Simulation summary

At the r²SCAN level, Y3Ag3Ga8 (Immm) shows a second-order elastic constant C11 of 148 GPa, a second-order elastic constant C12 of 73.8 GPa, a second-order elastic constant C13 of 58.3 GPa, a second-order elastic constant C22 of 142 GPa, a second-order elastic constant C23 of 52.8 GPa and a second-order elastic constant C33 of 139 GPa.
According to r²SCAN+U+rVV10, F3 In1 V1 (#12) has a second-order elastic constant C46 of 1.5 GPa.
At the r²SCAN level, Co1 In5 Nd1 (#123) shows a second-order elastic constant C11 of 127 GPa, a second-order elastic constant C12 of 34.2 GPa, a second-order elastic constant C13 of 41.6 GPa, a second-order elastic constant C33 of 134 GPa, a second-order elastic constant C44 of 35.4 GPa and a second-order elastic constant C66 of 47.2 GPa.
According to r²SCAN, Mo1 Sc2 (#12) has a second-order elastic constant C11 of 143 GPa, a second-order elastic constant C12 of 48.0 GPa, a second-order elastic constant C13 of 50.1 GPa, a second-order elastic constant C22 of 168 GPa, a second-order elastic constant C23 of 49.8 GPa and a second-order elastic constant C33 of 128 GPa.
According to r²SCAN, Mo1 P2 Ti2 (#127) has a second-order elastic constant C11 of 322 GPa, a second-order elastic constant C12 of 95.2 GPa, a second-order elastic constant C13 of 124 GPa, a second-order elastic constant C33 of 290 GPa, a second-order elastic constant C44 of 120 GPa and a second-order elastic constant C66 of 104 GPa.
At the r²SCAN level, Sc7 Sn3 (#71) shows a second-order elastic constant C44 of 18.0 GPa, a second-order elastic constant C55 of 44.3 GPa and a second-order elastic constant C66 of 46.8 GPa.
According to r²SCAN, Ca8 Cu1 Sn2 (#12) has a second-order elastic constant C11 of 42.8 GPa, a second-order elastic constant C12 of 22.5 GPa, a second-order elastic constant C13 of 13.9 GPa, a second-order elastic constant C22 of 58.8 GPa, a second-order elastic constant C23 of 21.0 GPa and a second-order elastic constant C33 of 43.4 GPa.
According to r²SCAN, Ag1 La1 Zn1 (#44) has a second-order elastic constant C11 of 113 GPa, a second-order elastic constant C12 of 41.0 GPa, a second-order elastic constant C13 of 53.9 GPa, a second-order elastic constant C22 of 72.6 GPa, a second-order elastic constant C23 of 49.5 GPa and a second-order elastic constant C33 of 79.4 GPa.